DFT results

Within DFT (r2SCAN), tetragonal In2CdGeN4 in I-42m is found to have a density ρ of 6.83 g/cm3, an energy relative to competing phases of 13 meV atom⁻¹ and an E_coh of 3.70 eV per atom. α-titanium monoxide in C2/m was studied in DFT (r2SCAN), where its ΔHf equals -2.75 eV per atom. In the lab, it shows a formation enthalpy of -519.61 kJ/mol (s-A (low-temperature), 298 K). Within r2SCAN's bands fitted to HSE06's (with spin-orbit coupling), orthorhombic SnPbS2 in Pmc2_1 (temperature: 600, bands: hse06, carriers: electrons, doping: 19) is found to have a HSE06 band gap of the underlying bands, including spin–orbit coupling of 0.81 eV. ThPt2B2C in I4/mmm was studied in DFT (r2SCAN), where its shear modulus equals 101 GPa and its Young's modulus E equals 264 GPa.